r²SCAN on r²SCAN+rVV10 geometries gives a C atom (in C2H4O2; bonded to 3 H and C) of reacted acetic acid (turned into C3H7O2 (with CH3 from the slab, on Si)) on amorphous SiO2 with 4.1 Si-CH3 per nm² (coverage 0.69 per nm²) (remark: one small patch, and a learned potential made the glass; other products may be lower) an initial-state Bader charge of C (no core hole) of -0.01 e, an atoms-in-molecules (AIM) charge on C with the core vacancy present and its charge counted of -1.10 e and a number of electrons gained by the adsorbate on core-hole formation from Bader analysis, which overestimates the charge transfer of 0.25.
r²SCAN gives ruthenium metal (P63/mmc, No. 194) (constant hydrostatic P = 4 GPa, tension ∥ [0001], other σ_ij relaxed, σ and ε referenced to the state under P alone) (remark: past the first instability in r2SCAN) an enthalpy per atom at 10% tensile strain relative to zero strain of 208.4 meV per atom, an enthalpy per atom at 12.5% tensile strain relative to zero strain of 307.3 meV per atom, an enthalpy per atom at 15% tensile strain relative to zero strain of 414.8 meV per atom, an enthalpy per atom at 17.5% tensile strain relative to zero strain of 525.2 meV per atom, an enthalpy per atom at 20% tensile strain relative to zero strain of 634.5 meV per atom and an enthalpy per atom at 22.5% tensile strain relative to zero strain of 741.4 meV per atom.
r²SCAN ΔSCF on r²SCAN+rVV10 geometries gives a surface O atom (bonded to H and 2 Al, and to Hf of the adsorbate; donating an H bond to O; level with the adsorbate-free surface's top heavy atom) beside the adsorbed product of the step O-Hf(NEtMe)3* + H2O → O-Hf(NEtMe)2(OH)* + HNEtMe (earlier: Hf(NEtMe)4 binds at O-H and loses NEtMe as HNEtMe) on hydroxylated α-Al2O3(0001) surface with 15.3 bridging OH groups per nm² (adsorbate coverage of 0.73 per nm²) (remark: its lab check passed, but had no case like this; the product may have lower forms) an O 1s binding energy (referenced to the vacuum level of the adsorbate-free surface, calibrated to one measured line) of 535.98 eV, an O 1s binding energy shift relative to the substrate peak of 1.74 eV, an initial-state term of ΔE_B(O 1s) relative to the substrate line of 1.31 eV and an O 1s core-level shift from the substrate line (final-state part only) of 0.43 eV.
scalar-relativistic r²SCAN predicts that the isolated neutral Cs–Cs diatomic system (lowest electronic state found, relative to the separated-atom limit) (remark: not checked against measurements) has a V(r = 0.35 Å) of 10642.8 eV, a V(r = 0.4 Å) of 7373.2 eV, a V(r = 0.45 Å) of 5277.4 eV, a V(r = 0.5 Å) of 3842.0 eV, a V(r = 0.6 Å) of 2113.4 eV and a V(r = 0.7 Å) of 1291.7 eV.
DD-PBE0 on HSE06 geometries predicts that Fe substituting for Ga (FeGa) in β-gallium(III) oxide (charge +1, spin 2, on the Ga site with 6 O at a mean 2.00 Å, about C1 symmetry, nucleus: Ga with 6 O at 1.92 to 2.15 Å, 3.11 Å from the atom with the most spin) (remark: the ground state is unsure) has a ⁶⁹Ga quadrupolar coupling constant C_Q of 11.7 MHz and a net unpaired spin inside the atomic Voronoi polyhedron of 0.003 electrons.
RPBE//rev-vdW-DF2 predicts that surface decomposition of SiBr2I* to SiBrI* + Br* on the Si termination of TiSi2(111) in the C54 phase has a forward barrier E_a,fwd, referenced to the adsorbed reactant of 0.11 eV.
r²SCAN+rVV10//rev-vdW-DF2 predicts that atomic H adsorbed on Al/Ni-terminated NiAl(110) precovered with 1.8 Ni(Cp) per nm² (slab area 1.64 × 10⁻¹⁴ cm² per cell) (remark: the same calculation in rev-vdW-DF2 missed its lab check on clean surfaces) has a formation energy with H2(g) as the reference state of -0.54 eV.
RPBE//r²SCAN+rVV10 gives the reaction Cl(g) → Cl(surface) on initially clean Ni(111) after adsorption of 6.4 Cl atoms per nm² (periodic surface cell, 0.62 nm² in area) (remark: r2SCAN+rVV10 missed its lab check; its electronic state is in doubt) a coverage-averaged reaction energy, 0 → this coverage of -2.96 eV.
r²SCAN+rVV10 predicts that a Si atom (in C6H16NSi; bonded to 2 H and N, and to Co and Si of the surface) of reacted SiH3(NiPr2) (split into C6H16NSi (on Co and Si) and H (on Co and Si)) on CoSi2(111) (bare, Si-Co-Si termination) (adsorbate coverage of 0.91 per nm²) (remark: other products may be lower) has a bond distance R(Si–H) of 1.49 Å, a bond distance R(Si–N) of 1.85 Å, a Si(adsorbate)-Co(surface) bond distance of 2.27 Å, a Si–Si bond length to the surface of 2.59 Å and a height h above the top non-H atom of the adsorbate-free slab of 1.8 Å.
rev-vdW-DF2 gives the reaction Ir(hfac)(CO)2* + O* → Ir(CF3C(O)CC(CF3)O)(CO)2* + OH* on Ir(211) (hfac: hexafluoroacetylacetonate) a C-H bond length in the transition state (breaking bond) of 1.33 Å, a H–O distance in the transition state, forming bond of 1.30 Å, a modulus of the imaginary harmonic frequency of the transition structure on a rigid slab of 1375 cm^-1, a net adsorbate charge at the transition state from Bader analysis of -1.16 e and a ZPE correction to the forward barrier of -0.12 eV.
optB88-vdW//rev-vdW-DF2 gives surface-bound CHCHCC on aluminum-terminated Al3Ti(110) (remark: the same calculation in rev-vdW-DF2 missed its lab check) a formation energy (reference species: CH4(g), H2(g)) of 5.20 eV.
r²SCAN+rVV10 predicts that Mn_6 cluster on the clean m-HfO2(-111) surface (most favorable stacked or standing-up configuration) has a shortest intracluster Mn–Mn distance of 2.30 Å, a minimum distance to surface O atoms of 1.93 Å, a q_B(cluster) of 0.86 e, a Σm_Hirshfeld over the cluster atoms (spin only) of 3.9 μ_B and a cluster adhesion energy referenced to the unrelaxed gas-phase cluster in its supported shape (positive means bound) of 6.68 eV.
r²SCAN predicts that polar orthorhombic (Pca21) Hf0.5Zr0.5O2 with La on 3.12% of the cation sites, Sc on 3.12% of the cation sites and compensating vacancies on 1.56% of the O sites (stress-free, one quasi-random Hf15Zr15LaScO63 cell, uniform polarization reversal through the tetragonal structure) (remark: the same calculation in r2SCAN+rVV10 missed its lab check; the tetragonal structure is distorted; real films switch at far lower fields) has a forward-switching intrinsic E_c, from the steepest gradient of the energy–polarization path of 15.5 MV/cm and an intrinsic E_c from the steepest slope of the path (backward) of 10.6 MV/cm.
r²SCAN gives an O atom (neighbours Ga at 1.90 Å (which has 3 O), Ga at 2.14 Å (5 O), In at 2.20 Å (5 O), In at 2.21 Å (5 O); 2.29 Å from the defect) at an O vacancy (charge +1; the missing O was bonded to 1 In, 1 Ga and 2 Zn; nearest metals Ga at 1.6 Å, Zn at 1.9 Å, Zn at 2.3 Å, In at 2.7 Å and Ga at 3.5 Å) in In-Ga-Zn oxide (amorphous, 1:3:2 metal atomic ratio) (remark: a learned potential made the glass; this form is never the stable one in HSE06) a spin-up minus spin-down s-electron count in the atomic PAW sphere of 0.005 electrons and a p-orbital spin population in the atom's PAW sphere of 0.049 electrons.
rev-vdW-DF2 predicts that CHCHCHC* on Si-terminated t-MoSi2(112) has a Bader charge on the adsorbate (net) of -2.30 e, a ΔΦ upon adsorption (1 adsorbate per 1.24 nm²) of -0.25 eV and a highest harmonic wavenumber of the adsorbate of 3072 cm^-1.
RPBE//rev-vdW-DF2 predicts that the CHNH2* → NH2* + CH* step on the Si-terminated IrSi(011) surface, indexed with b < a < c has a forward barrier E_a,fwd, referenced to the adsorbed reactant of 0.46 eV.